Relaxed structures from a DFT study of the reaction O-H* + InMe3 → O-InMe2* + CH4 (first ligand exchange) on Si(111), with one OH on each top Si atom

They can include metastable forms, forms that only their symmetry keeps from distorting, and reference structures, such as a clean host or a free molecule. Many lattices were held, and may come from another functional. Learned potentials proposed many of the starting structures, and made any amorphous part.

A slab (3 C, 27 H, 1 In, 9 O and 54 Si atoms), relaxed in r2SCAN+rVV10 with the first 27 atoms held:
94
Lattice="11.531 0 0 -5.7655 9.9861 0 0 0 27.5" pbc="T T F"
H 1.922 1.11 6
H 5.765 1.11 6
H 9.609 1.11 6
H 0 4.439 6
H 3.844 4.439 6
H 7.687 4.439 6
H -1.922 7.768 6
H 1.922 7.768 6
H 5.765 7.768 6
Si 1.922 1.11 7.495
Si 5.766 1.11 7.495
Si 9.609 1.11 7.495
Si 0 4.438 7.495
Si 3.844 4.438 7.495
Si 7.687 4.438 7.495
Si -1.922 7.767 7.495
Si 1.922 7.767 7.495
Si 5.766 7.767 7.495
Si 0 0 8.28
Si 3.844 0 8.28
Si 7.687 0 8.28
Si -1.922 3.329 8.28
Si 1.922 3.329 8.28
Si 5.766 3.329 8.28
Si -3.844 6.658 8.28
Si 0 6.658 8.28
Si 3.844 6.658 8.28
Si 0.006 0.004 10.63
Si 3.847 0.003 10.629
Si 7.692 0.013 10.637
Si 1.92 3.319 10.627
Si 5.774 3.313 10.628
Si 9.604 3.328 10.641
Si -3.838 6.665 10.624
Si -0.012 6.659 10.619
Si 3.837 6.66 10.606
Si 5.76 5.544 11.347
Si -0.005 2.22 11.434
Si 3.847 2.221 11.421
Si -1.927 5.548 11.425
Si 1.915 5.547 11.364
Si -3.838 8.881 11.423
Si 0.006 8.876 11.398
Si 3.85 8.872 11.396
Si 7.692 2.224 11.479
Si 1.909 5.527 13.693
Si 5.733 5.522 13.67
Si 3.85 8.84 13.741
Si 0.019 8.872 13.742
Si -0.006 2.2 13.798
Si 3.851 2.206 13.777
Si -1.928 5.548 13.785
Si -3.831 8.868 13.783
Si 7.698 2.211 13.872
Si 0.008 4.432 14.526
Si 3.817 4.435 14.507
Si 7.643 4.478 14.529
Si 1.928 7.72 14.505
Si 5.779 7.711 14.492
Si 9.627 1.037 14.579
Si 1.93 1.098 14.561
Si 5.763 1.083 14.579
Si -1.886 7.777 14.555
O 9.668 0.726 16.21
O 1.965 1.009 16.227
O 5.801 1.025 16.239
O 0.096 4.397 16.192
O 3.777 4.436 16.171
O 7.469 4.715 16.206
O 5.832 7.445 16.154
O 1.956 7.531 16.168
O -1.701 7.888 16.206
H 6.903 5.487 16.382
H 0.24 5.252 16.617
H 3.562 5.286 16.576
H 5.047 0.592 16.658
H 1.943 1.856 16.689
H 5.784 8.232 16.711
H 1.975 8.353 16.674
H 9.74 1.46 16.838
H -2.386 7.535 16.789
H -1.334 3.09 17.646
H -3.878 6.947 18.127
H 5.189 3.738 18.191
C 9.604 2.912 18.55
H 9.317 1.861 18.647
In 7.856 4.215 18.581
H -2.204 6.572 18.639
C -3.262 6.358 18.818
H 5.904 2.328 18.987
C 5.879 3.42 18.976
H -1.271 3.151 19.392
H -3.503 6.706 19.827
H 5.502 3.774 19.939

A slab (3 C, 27 H, 1 In, 9 O and 54 Si atoms), relaxed in r2SCAN+rVV10 with the first 27 atoms held:
94
Lattice="11.531 0 0 -5.7655 9.9861 0 0 0 27.5" pbc="T T F"
H 1.922 1.11 6
H 5.765 1.11 6
H 9.609 1.11 6
H 0 4.439 6
H 3.844 4.439 6
H 7.687 4.439 6
H -1.922 7.768 6
H 1.922 7.768 6
H 5.765 7.768 6
Si 1.922 1.11 7.495
Si 5.766 1.11 7.495
Si 9.609 1.11 7.495
Si 0 4.438 7.495
Si 3.844 4.438 7.495
Si 7.687 4.438 7.495
Si -1.922 7.767 7.495
Si 1.922 7.767 7.495
Si 5.766 7.767 7.495
Si 0 0 8.28
Si 3.844 0 8.28
Si 7.687 0 8.28
Si -1.922 3.329 8.28
Si 1.922 3.329 8.28
Si 5.766 3.329 8.28
Si -3.844 6.658 8.28
Si 0 6.658 8.28
Si 3.844 6.658 8.28
Si 0.013 0.002 10.619
Si 3.85 0.003 10.633
Si -1.921 3.336 10.63
Si 1.921 3.329 10.626
Si 5.775 3.336 10.629
Si 3.844 6.639 10.613
Si -3.842 6.661 10.636
Si -0.023 6.662 10.637
Si 1.913 9.982 10.618
Si 3.848 8.865 11.334
Si -0.001 2.218 11.407
Si 3.852 2.226 11.404
Si 7.696 2.21 11.399
Si 1.906 5.554 11.388
Si 5.77 5.554 11.426
Si -3.835 8.882 11.426
Si 0.001 8.881 11.445
Si -1.935 5.545 11.458
Si 7.738 2.222 13.746
Si 1.89 5.53 13.729
Si 3.859 8.825 13.651
Si 0.006 2.193 13.76
Si 3.856 2.225 13.755
Si -1.954 5.532 13.832
Si 5.777 5.531 13.784
Si -3.829 8.873 13.786
Si 0.021 8.884 13.82
Si 9.629 1.013 14.477
Si 1.942 1.11 14.545
Si 5.811 1.154 14.518
Si -0.013 4.404 14.541
Si 3.819 4.449 14.504
Si 1.965 7.739 14.511
Si 5.761 7.76 14.521
Si 7.658 4.394 14.642
Si -1.903 7.769 14.578
O 9.643 0.674 16.121
O 1.964 1.101 16.219
O 5.895 1.319 16.237
O 0.057 4.248 16.208
O 7.573 4.277 16.249
O 3.737 4.363 16.168
O 2.106 7.641 16.177
O 5.673 7.778 16.191
O -1.803 7.856 16.243
H 1.825 1.972 16.613
H 3.645 5.214 16.613
H 2.464 8.44 16.585
H 5.475 8.651 16.553
H 5.138 0.913 16.684
H 9.626 1.421 16.733
H 0.068 5.078 16.699
H -2.572 7.54 16.735
In 6.858 3.005 17.721
H 7.856 6.008 17.826
H 9.539 2.624 18.195
H 4.194 3.065 18.367
H 8.704 1.072 18.546
C 8.642 2.159 18.618
H -4.04 7.592 18.563
H 4.926 4.645 18.676
C -3.634 6.596 18.746
C 5.07 3.568 18.777
H -2.607 6.672 19.103
H 7.287 6.107 19.507
H 8.62 2.419 19.681
H 5.181 3.318 19.834

A slab (3 C, 27 H, 1 In, 9 O and 54 Si atoms), relaxed in r2SCAN+rVV10 with the first 27 atoms held:
94
Lattice="11.531 0 0 -5.7655 9.9861 0 0 0 27.5" pbc="T T F"
H 1.922 1.11 6
H 5.765 1.11 6
H 9.609 1.11 6
H 0 4.439 6
H 3.843 4.439 6
H 7.687 4.439 6
H -1.922 7.767 6
H 1.922 7.767 6
H 5.765 7.767 6
Si 1.922 1.11 7.495
Si 5.765 1.11 7.495
Si 9.609 1.11 7.495
Si 0 4.438 7.495
Si 3.844 4.438 7.495
Si 7.687 4.438 7.495
Si -1.922 7.767 7.495
Si 1.922 7.767 7.495
Si 5.766 7.767 7.495
Si 0 0 8.28
Si 3.844 0 8.28
Si 7.687 0 8.28
Si -1.922 3.329 8.28
Si 1.922 3.329 8.28
Si 5.766 3.329 8.28
Si -3.844 6.657 8.28
Si 0 6.657 8.28
Si 3.844 6.657 8.28
Si 3.854 0.007 10.61
Si 11.525 0.005 10.621
Si -1.922 3.332 10.626
Si 1.922 3.331 10.63
Si 5.754 3.343 10.639
Si 0.004 6.647 10.63
Si 7.685 6.639 10.627
Si 3.854 6.657 10.641
Si 1.928 9.98 10.619
Si -3.835 8.872 11.337
Si -0.001 2.222 11.411
Si 3.837 2.214 11.421
Si 7.68 2.216 11.375
Si -1.92 5.545 11.431
Si 1.933 5.547 11.427
Si 0.003 8.873 11.382
Si 3.848 8.877 11.427
Si 5.769 5.556 11.481
Si 7.67 2.187 13.707
Si -3.814 8.847 13.655
Si 0.004 8.855 13.72
Si -0.016 2.204 13.764
Si 3.828 2.186 13.78
Si -1.918 5.52 13.793
Si 1.936 5.525 13.786
Si 3.848 8.864 13.789
Si 5.776 5.534 13.875
Si 1.89 1.039 14.5
Si 5.763 1.07 14.517
Si 9.582 1.103 14.537
Si 1.91 7.749 14.53
Si -1.913 7.754 14.509
Si 5.816 7.803 14.529
Si 0.015 4.412 14.558
Si 3.839 4.386 14.589
Si 7.71 4.361 14.564
O 1.787 0.715 16.148
O 5.79 0.926 16.181
O 9.529 1.065 16.202
O 7.766 4.036 16.198
O 3.821 4.149 16.233
O 0.026 4.285 16.22
O -1.925 7.728 16.175
O 1.827 7.664 16.194
O 6.004 8.04 16.202
H -5.148 8.923 16.379
H 9.294 1.906 16.616
H -1.861 8.587 16.61
H 1.583 1.455 16.734
H 5.791 1.761 16.667
H 0.109 5.112 16.708
H 1.778 8.509 16.657
H 7.868 4.767 16.825
H 3.719 4.908 16.825
H 3.406 6.599 17.656
H -3.156 6.309 17.797
H 11.164 0.068 18.458
In 5.919 7.348 18.528
C 7.71 6.099 18.643
C 3.966 6.382 18.572
H 7.47 5.034 18.704
H 4.054 5.303 18.728
H -4.409 9.818 18.846
C -5.423 9.457 19.04
H 3.364 6.781 19.394
H -3.254 6.354 19.544
H 5.892 9.616 20.1

A slab (3 C, 27 H, 1 In, 9 O and 54 Si atoms), relaxed in r2SCAN+rVV10 with the first 27 atoms held:
94
Lattice="11.531 0 0 -5.7655 9.9861 0 0 0 27.5" pbc="T T F"
H 1.922 1.11 6
H 5.765 1.11 6
H 9.609 1.11 6
H 0 4.439 6
H 3.843 4.439 6
H 7.687 4.439 6
H -1.922 7.767 6
H 1.922 7.767 6
H 5.765 7.767 6
Si 1.922 1.11 7.495
Si 5.765 1.11 7.495
Si 9.609 1.11 7.495
Si 0 4.438 7.495
Si 3.844 4.438 7.495
Si 7.687 4.438 7.495
Si -1.922 7.767 7.495
Si 1.922 7.767 7.495
Si 5.766 7.767 7.495
Si 0 0 8.28
Si 3.844 0 8.28
Si 7.687 0 8.28
Si -1.922 3.329 8.28
Si 1.922 3.329 8.28
Si 5.766 3.329 8.28
Si -3.844 6.657 8.28
Si 0 6.657 8.28
Si 3.844 6.657 8.28
Si 0.007 0.004 10.622
Si 7.676 0.023 10.641
Si 1.908 3.329 10.627
Si 5.782 3.33 10.636
Si 9.607 3.311 10.627
Si 3.84 6.642 10.618
Si 0.022 6.673 10.625
Si 7.677 6.66 10.624
Si -1.918 9.972 10.621
Si 3.843 2.213 11.348
Si -1.909 5.546 11.323
Si 3.84 8.87 11.341
Si -0.005 2.213 11.439
Si 1.925 5.542 11.436
Si 5.76 5.548 11.431
Si -3.842 8.877 11.418
Si 7.695 2.235 11.499
Si 0.002 8.884 11.45
Si -1.885 5.53 13.635
Si 3.834 2.185 13.667
Si 3.837 8.839 13.657
Si -0.012 2.184 13.807
Si 1.924 5.524 13.802
Si 5.749 5.537 13.797
Si -3.852 8.855 13.776
Si 0.011 8.88 13.825
Si 7.702 2.234 13.905
Si 1.943 1.091 14.533
Si -0.019 4.415 14.535
Si 3.841 4.352 14.525
Si 7.736 4.527 14.536
Si -1.924 7.706 14.488
Si 1.954 7.753 14.543
Si 5.732 7.769 14.535
Si 9.616 1 14.563
Si 5.725 1.131 14.572
O -2.004 7.323 16.128
O 9.667 0.557 16.176
O 2.022 1.037 16.196
O 5.585 1.14 16.233
O 3.848 3.99 16.158
O -0.109 4.361 16.198
O 7.903 4.898 16.188
O 2.053 7.714 16.204
O 5.654 7.779 16.198
H -3.112 5.725 16.299
H 2.114 1.894 16.63
H 5.124 1.914 16.586
H -0.177 5.213 16.646
H 2.39 8.524 16.609
H 5.354 8.618 16.574
H 3.997 4.695 16.803
H -2.111 8.038 16.767
H 9.455 1.223 16.855
H 7.82 1.926 17.625
H 9.42 2.761 17.802
H 5.12 5.664 18.08
C 8.457 2.532 18.275
In 7.53 4.489 18.528
H 4.774 3.973 18.604
H -1.744 6.119 18.596
C 5.396 4.854 18.768
H -3.205 7.118 18.797
C -2.726 6.174 19.073
H 8.636 1.988 19.204
H 5.203 5.22 19.78
H -2.566 6.191 20.155

A slab (3 C, 27 H, 1 In, 9 O and 54 Si atoms), relaxed in r2SCAN+rVV10 with the first 27 atoms held:
94
Lattice="11.531 0 0 -5.7655 9.9861 0 0 0 27.5" pbc="T T F"
H 1.922 1.11 6
H 5.765 1.11 6
H 9.609 1.11 6
H 0 4.439 6
H 3.843 4.439 6
H 7.687 4.439 6
H -1.922 7.767 6
H 1.922 7.767 6
H 5.765 7.767 6
Si 1.922 1.11 7.495
Si 5.765 1.11 7.495
Si 9.609 1.11 7.495
Si 0 4.438 7.495
Si 3.844 4.438 7.495
Si 7.687 4.438 7.495
Si -1.922 7.767 7.495
Si 1.922 7.767 7.495
Si 5.766 7.767 7.495
Si 0 0 8.28
Si 3.844 0 8.28
Si 7.687 0 8.28
Si -1.922 3.329 8.28
Si 1.922 3.329 8.28
Si 5.766 3.329 8.28
Si -3.844 6.657 8.28
Si 0 6.657 8.28
Si 3.844 6.657 8.28
Si 11.519 0.005 10.625
Si 1.918 3.324 10.62
Si 5.758 3.342 10.636
Si 9.607 3.328 10.625
Si 7.682 6.643 10.625
Si 0.006 6.662 10.626
Si 3.854 6.662 10.636
Si -1.907 9.982 10.617
Si 1.92 9.984 10.631
Si -3.841 8.873 11.346
Si -0.002 2.222 11.416
Si 3.838 2.211 11.395
Si 7.679 2.221 11.4
Si -1.914 5.549 11.397
Si 1.931 5.543 11.39
Si 0.005 8.874 11.437
Si 3.839 8.879 11.437
Si 5.765 5.554 11.472
Si 3.828 2.182 13.739
Si 7.664 2.202 13.744
Si -1.894 5.527 13.741
Si 1.944 5.52 13.729
Si -3.821 8.846 13.669
Si -0.011 2.203 13.772
Si 0.011 8.855 13.804
Si 3.837 8.872 13.804
Si 5.778 5.536 13.863
Si 1.904 1.046 14.495
Si 5.746 1.094 14.549
Si 9.583 1.116 14.549
Si 0.031 4.424 14.533
Si 3.835 4.377 14.545
Si 7.739 4.403 14.545
Si -1.93 7.734 14.525
Si 5.8 7.801 14.531
Si 1.93 7.707 14.557
O 1.859 0.76 16.151
O 5.707 1.034 16.212
O 9.552 1.087 16.214
O 3.769 4.115 16.188
O 7.864 4.229 16.203
O 0.058 4.371 16.198
O 1.92 7.443 16.202
O -2.031 7.592 16.185
O 5.965 7.996 16.215
H -5.064 8.806 16.419
H 9.267 1.907 16.636
H 0.332 5.191 16.627
H 1.754 1.534 16.717
H 5.531 1.871 16.661
H 8.16 5.011 16.686
H -2.071 8.414 16.69
H 3.964 4.844 16.789
H 2.116 8.179 16.797
H 5.894 4.843 17.693
H 3.475 9.268 17.894
H -4.109 9.43 18.536
C 5.475 5.291 18.598
In 5.445 7.476 18.554
H -3.356 7.832 18.735
C 3.57 8.57 18.731
H 4.496 4.846 18.8
H 2.713 7.892 18.77
C -4.198 8.461 19.036
H 6.133 4.999 19.423
H 3.567 9.167 19.647
H -4.118 8.639 20.112

A slab (3 C, 27 H, 1 In, 9 O and 54 Si atoms), relaxed in r2SCAN+rVV10 with the first 27 atoms held:
94
Lattice="11.531 0 0 -5.7655 9.9861 0 0 0 27.5" pbc="T T F"
H 1.922 1.11 6
H 5.765 1.11 6
H 9.609 1.11 6
H 0 4.439 6
H 3.844 4.439 6
H 7.687 4.439 6
H -1.922 7.768 6
H 1.922 7.768 6
H 5.765 7.768 6
Si 1.922 1.11 7.495
Si 5.766 1.11 7.495
Si 9.609 1.11 7.495
Si 0 4.438 7.495
Si 3.844 4.438 7.495
Si 7.687 4.438 7.495
Si -1.922 7.767 7.495
Si 1.922 7.767 7.495
Si 5.766 7.767 7.495
Si 0 0 8.28
Si 3.844 0 8.28
Si 7.687 0 8.28
Si -1.922 3.329 8.28
Si 1.922 3.329 8.28
Si 5.766 3.329 8.28
Si -3.844 6.658 8.28
Si 0 6.658 8.28
Si 3.844 6.658 8.28
Si 0 0.003 10.625
Si 3.842 0.002 10.629
Si 7.676 0.013 10.637
Si 1.924 3.321 10.631
Si 5.774 3.327 10.641
Si 9.607 3.311 10.627
Si 0.009 6.664 10.612
Si 3.849 6.651 10.619
Si 7.681 6.662 10.622
Si -1.914 5.542 11.34
Si 0.001 2.217 11.43
Si 3.851 2.219 11.426
Si 1.925 5.546 11.388
Si 5.769 5.547 11.426
Si -3.845 8.879 11.413
Si -0.007 8.873 11.419
Si 3.837 8.873 11.373
Si 7.69 2.225 11.477
Si -1.894 5.518 13.66
Si 1.925 5.527 13.729
Si 3.827 8.844 13.704
Si 0.004 2.192 13.793
Si 3.855 2.197 13.786
Si 5.769 5.535 13.787
Si -0.016 8.844 13.776
Si -3.858 8.858 13.766
Si 7.698 2.202 13.869
Si 0.007 4.425 14.513
Si 3.834 4.419 14.534
Si 7.735 4.468 14.527
Si -1.951 7.697 14.503
Si 1.92 7.732 14.518
Si 5.737 7.76 14.536
Si 9.631 1.032 14.562
Si 1.935 1.081 14.56
Si 5.76 1.056 14.587
O 9.685 0.705 16.196
O 5.747 0.819 16.231
O 1.942 0.954 16.222
O 3.766 4.333 16.198
O -0.011 4.395 16.179
O 7.911 4.688 16.203
O -2.043 7.382 16.152
O 1.943 7.604 16.184
O 5.678 7.719 16.201
H 8.275 5.573 16.395
H 0.034 5.254 16.616
H 5.441 8.56 16.615
H 2.014 1.782 16.711
H 3.752 5.178 16.664
H -2.234 8.128 16.733
H 1.946 8.444 16.66
H 9.791 1.434 16.824
H 5.647 1.577 16.823
H 5.304 3.235 17.704
H -1.234 2.966 17.805
H 7.337 6.689 18.381
In 7.835 3.983 18.535
C 9.634 2.748 18.65
C 5.888 3.004 18.602
H 9.402 1.68 18.707
H 5.983 1.923 18.737
H -2.493 6.453 18.857
C -3.517 6.102 19.01
H 5.305 3.387 19.446
H -1.333 3.004 19.551
H 7.747 6.288 20.054

A slab (2 C, 23 H, 1 In, 9 O and 54 Si atoms), relaxed in r2SCAN+rVV10 with the first 27 atoms held:
89
Lattice="11.531 0 0 -5.7655 9.9861 0 0 0 27.5" pbc="T T F"
H 1.922 1.11 6
H 5.765 1.11 6
H 9.609 1.11 6
H 0 4.439 6
H 3.843 4.439 6
H 7.687 4.439 6
H -1.922 7.767 6
H 1.922 7.767 6
H 5.765 7.767 6
Si 1.922 1.11 7.495
Si 5.765 1.11 7.495
Si 9.609 1.11 7.495
Si 0 4.438 7.495
Si 3.844 4.438 7.495
Si 7.687 4.438 7.495
Si -1.922 7.767 7.495
Si 1.922 7.767 7.495
Si 5.766 7.767 7.495
Si 0 0 8.28
Si 3.844 0 8.28
Si 7.687 0 8.28
Si -1.922 3.329 8.28
Si 1.922 3.329 8.28
Si 5.766 3.329 8.28
Si -3.844 6.657 8.28
Si 0 6.657 8.28
Si 3.844 6.657 8.28
Si 3.853 0.005 10.629
Si 1.925 3.332 10.624
Si 5.749 3.349 10.637
Si 9.597 3.319 10.609
Si 0.007 6.658 10.622
Si 3.855 6.663 10.635
Si 7.684 6.657 10.63
Si -5.76 9.974 10.626
Si 1.929 9.978 10.63
Si -0.004 2.217 11.365
Si 3.837 2.219 11.433
Si 7.667 2.219 11.383
Si -1.917 5.535 11.369
Si 1.93 5.55 11.406
Si -3.827 8.878 11.412
Si 0.005 8.874 11.418
Si 3.853 8.876 11.438
Si 5.769 5.564 11.466
Si -0.035 2.189 13.699
Si 7.647 2.197 13.721
Si -1.916 5.485 13.701
Si 3.826 2.199 13.803
Si 1.93 5.522 13.755
Si 5.774 5.576 13.845
Si -3.819 8.829 13.766
Si 0.013 8.837 13.775
Si 3.877 8.848 13.801
Si 1.868 1.072 14.487
Si 5.751 1.065 14.543
Si 9.565 1.1 14.494
Si 0.009 4.388 14.5
Si 7.699 4.396 14.523
Si -1.894 7.673 14.507
Si 1.945 7.731 14.545
Si 3.848 4.421 14.562
Si 5.813 7.803 14.686
O -1.867 7.365 16.148
O 1.665 1.037 16.2
O 5.777 0.961 16.212
O 9.534 1.105 16.162
O 0.015 4.224 16.169
O 7.814 4.238 16.188
O 3.8 4.31 16.23
O 1.942 7.586 16.213
O 5.929 7.928 16.296
H 1.452 1.914 16.557
H 9.327 1.96 16.56
H 5.77 1.806 16.677
H 0.028 5.059 16.653
H 8.001 5.064 16.651
H 3.754 5.156 16.692
H 2.019 8.419 16.693
H -1.857 8.117 16.752
In -4.92 9.325 17.684
H -2.188 9.457 18.053
H 4.065 9.946 18.463
H -0.68 1.397 18.611
H -2.743 7.83 18.572
C -2.981 8.895 18.559
C 10.807 0.32 18.784
H -3.006 9.248 19.593
H 10.945 0.129 19.851

A slab (2 C, 23 H, 1 In, 9 O and 54 Si atoms), relaxed in r2SCAN+rVV10 with the first 27 atoms held:
89
Lattice="11.531 0 0 -5.7655 9.9861 0 0 0 27.5" pbc="T T F"
H 1.922 1.11 6
H 5.765 1.11 6
H 9.609 1.11 6
H 0 4.439 6
H 3.843 4.439 6
H 7.687 4.439 6
H -1.922 7.767 6
H 1.922 7.767 6
H 5.765 7.767 6
Si 1.922 1.11 7.495
Si 5.765 1.11 7.495
Si 9.609 1.11 7.495
Si 0 4.438 7.495
Si 3.844 4.438 7.495
Si 7.687 4.438 7.495
Si -1.922 7.767 7.495
Si 1.922 7.767 7.495
Si 5.766 7.767 7.495
Si 0 0 8.28
Si 3.844 0 8.28
Si 7.687 0 8.28
Si -1.922 3.329 8.28
Si 1.922 3.329 8.28
Si 5.766 3.329 8.28
Si -3.844 6.657 8.28
Si 0 6.657 8.28
Si 3.844 6.657 8.28
Si 0.001 0.002 10.634
Si 7.71 0.005 10.637
Si 1.912 3.33 10.619
Si 5.777 3.322 10.622
Si 9.603 3.329 10.631
Si 0.003 6.658 10.623
Si 3.844 6.662 10.629
Si 7.676 6.665 10.63
Si -1.924 9.966 10.615
Si 3.842 2.206 11.339
Si -0.006 2.224 11.418
Si 1.925 5.546 11.406
Si 5.759 5.537 11.406
Si -1.929 5.554 11.391
Si -3.847 8.88 11.436
Si 0.017 8.882 11.388
Si 3.859 8.871 11.449
Si 7.691 2.222 11.454
Si 3.83 2.166 13.657
Si -1.932 5.558 13.736
Si 0.034 8.862 13.728
Si -0.013 2.216 13.774
Si 7.674 2.226 13.837
Si 1.916 5.524 13.758
Si 5.717 5.55 13.757
Si -3.857 8.858 13.798
Si 3.877 8.856 13.817
Si 1.923 1.106 14.524
Si 5.726 1.081 14.517
Si 3.822 4.342 14.48
Si -0.023 4.441 14.533
Si 7.655 4.49 14.52
Si 1.938 7.736 14.539
Si -1.891 7.775 14.503
Si 9.604 1.102 14.572
Si 5.788 7.724 14.654
O 3.791 4.01 16.124
O 5.585 0.96 16.181
O 1.983 1.142 16.194
O 9.559 1.152 16.243
O -0.066 4.43 16.207
O 7.603 4.681 16.238
O 1.879 7.582 16.205
O -1.793 7.66 16.165
O 5.846 7.622 16.264
H 5.254 1.759 16.609
H 2.202 2.013 16.552
H 0.078 5.299 16.603
H -1.666 8.499 16.624
H 10.375 0.881 16.681
H 8.407 4.351 16.667
H 3.815 4.758 16.733
H 1.94 8.408 16.699
In 6.6 6.349 17.715
H 3.954 5.841 18.293
H -2.28 6.512 18.402
H 4.862 4.306 18.49
C 4.889 5.387 18.639
H -3.065 8.08 18.644
C -3.178 7.002 18.778
H 4.958 5.574 19.713
H -3.3 6.784 19.841

A slab (2 C, 23 H, 1 In, 9 O and 54 Si atoms), relaxed in r2SCAN+rVV10 with the first 27 atoms held:
89
Lattice="11.531 0 0 -5.7655 9.9861 0 0 0 27.5" pbc="T T F"
H 1.922 1.11 6
H 5.765 1.11 6
H 9.609 1.11 6
H 0 4.439 6
H 3.843 4.439 6
H 7.687 4.439 6
H -1.922 7.767 6
H 1.922 7.767 6
H 5.765 7.767 6
Si 1.922 1.11 7.495
Si 5.765 1.11 7.495
Si 9.609 1.11 7.495
Si 0 4.438 7.495
Si 3.844 4.438 7.495
Si 7.687 4.438 7.495
Si -1.922 7.767 7.495
Si 1.922 7.767 7.495
Si 5.766 7.767 7.495
Si 0 0 8.28
Si 3.844 0 8.28
Si 7.687 0 8.28
Si -1.922 3.329 8.28
Si 1.922 3.329 8.28
Si 5.766 3.329 8.28
Si -3.844 6.657 8.28
Si 0 6.657 8.28
Si 3.844 6.657 8.28
Si 0.012 0.003 10.62
Si -1.921 3.332 10.629
Si 1.917 3.335 10.619
Si 5.781 3.34 10.626
Si 3.85 6.64 10.618
Si -0.02 6.668 10.637
Si 7.685 6.658 10.637
Si -1.915 9.983 10.628
Si 1.913 9.979 10.624
Si 3.849 8.866 11.35
Si 0.001 2.219 11.407
Si 3.852 2.225 11.363
Si 7.695 2.208 11.406
Si -1.933 5.544 11.443
Si 1.908 5.558 11.386
Si 5.771 5.55 11.449
Si -3.836 8.881 11.423
Si -0.001 8.884 11.461
Si 3.851 2.228 13.695
Si 1.89 5.54 13.725
Si 3.86 8.83 13.674
Si 0.011 2.201 13.76
Si 7.735 2.222 13.757
Si -1.95 5.532 13.807
Si 5.781 5.523 13.818
Si -3.832 8.874 13.782
Si 0.014 8.894 13.847
Si 9.636 1.026 14.485
Si 1.957 1.117 14.524
Si 5.785 1.18 14.517
Si -0.012 4.415 14.536
Si 3.805 4.429 14.492
Si 1.961 7.743 14.523
Si 5.766 7.76 14.535
Si -1.914 7.759 14.573
Si 7.685 4.393 14.657
O 9.672 0.726 16.135
O 3.679 4.24 16.147
O 2.049 1.135 16.197
O 5.777 1.414 16.23
O 0.043 4.275 16.203
O 2.091 7.608 16.187
O -1.867 7.786 16.244
O 5.716 7.784 16.206
O 7.675 4.27 16.267
H 4.943 1.119 16.627
H 1.972 2.022 16.573
H 3.549 5.054 16.648
H 2.418 8.401 16.629
H 5.518 8.654 16.576
H 9.648 1.491 16.723
H -0.042 5.104 16.688
H -2.674 7.483 16.678
In 6.804 3.074 17.722
H 8.309 0.822 18.324
H 5.119 5.081 18.389
H 9.316 2.283 18.526
H 4.232 3.551 18.573
C 8.32 1.854 18.674
C 5.183 4.052 18.748
H 8.121 1.856 19.748
H 5.397 4.058 19.819

A slab (2 C, 23 H, 1 In, 9 O and 54 Si atoms), relaxed in r2SCAN+rVV10 with the first 27 atoms held:
89
Lattice="11.531 0 0 -5.7655 9.9861 0 0 0 27.5" pbc="T T F"
H 1.922 1.11 6
H 5.765 1.11 6
H 9.609 1.11 6
H 0 4.439 6
H 3.844 4.439 6
H 7.687 4.439 6
H -1.922 7.768 6
H 1.922 7.768 6
H 5.765 7.768 6
Si 1.922 1.11 7.495
Si 5.766 1.11 7.495
Si 9.609 1.11 7.495
Si 0 4.438 7.495
Si 3.844 4.438 7.495
Si 7.687 4.438 7.495
Si -1.922 7.767 7.495
Si 1.922 7.767 7.495
Si 5.766 7.767 7.495
Si 0 0 8.28
Si 3.844 0 8.28
Si 7.687 0 8.28
Si -1.922 3.329 8.28
Si 1.922 3.329 8.28
Si 5.766 3.329 8.28
Si -3.844 6.658 8.28
Si 0 6.658 8.28
Si 3.844 6.658 8.28
Si 7.68 0.004 10.63
Si -1.922 3.331 10.625
Si 1.935 3.319 10.61
Si 5.784 3.348 10.637
Si -0.002 6.658 10.622
Si 3.852 6.656 10.63
Si 7.679 6.661 10.634
Si -1.927 9.979 10.628
Si 5.762 9.975 10.626
Si 0.007 2.216 11.372
Si 3.867 2.218 11.383
Si 7.698 2.218 11.434
Si 1.924 5.535 11.37
Si -1.924 5.55 11.404
Si -3.85 8.875 11.435
Si -0.003 8.874 11.416
Si 3.831 8.876 11.413
Si 5.768 5.562 11.467
Si 0.036 2.188 13.709
Si 3.887 2.196 13.721
Si 1.926 5.485 13.702
Si 7.709 2.197 13.805
Si -1.92 5.52 13.753
Si 5.768 5.574 13.847
Si -3.873 8.847 13.796
Si -0.013 8.836 13.772
Si 3.822 8.826 13.767
Si 1.971 1.096 14.495
Si 5.782 1.063 14.542
Si 9.665 1.066 14.491
Si 0.003 4.39 14.503
Si 3.845 4.395 14.523
Si -1.943 7.728 14.543
Si 1.894 7.674 14.505
Si 7.697 4.419 14.564
Si 5.725 7.802 14.685
O 1.85 7.371 16.147
O 5.755 0.956 16.211
O 9.856 1.02 16.205
O 2.006 1.089 16.162
O 0.006 4.245 16.173
O 3.742 4.23 16.189
O 7.759 4.311 16.232
O -1.949 7.583 16.211
O 5.615 7.927 16.294
H 2.197 1.944 16.568
H 10.022 1.9 16.577
H 0.065 5.084 16.646
H 5.739 1.801 16.677
H 3.614 5.059 16.665
H 7.876 5.153 16.688
H 1.817 8.126 16.747
H -2.036 8.416 16.691
In 4.94 9.319 17.69
H 2.218 9.44 18.075
H 2.772 7.799 18.545
H -4.047 9.958 18.461
H 0.686 1.4 18.628
C 3.009 8.864 18.567
C 0.741 0.321 18.789
H 3.033 9.187 19.611
H 0.609 0.119 19.854
